* HfZr$_{3}$InBi (Amm2, No. 38): SevenNet-0 (machine-learned potential) volume per atom 23.2 Å³/atom
* PtS (P42/m), Co substituting for Pt (site 3 of 3), 6.25% Co: DFT-r2SCAN net spin magnetization integrated over the cell 1 Bohr magnetons, maximum spin magnetic moment on a single atom 1.123 Bohr magnetons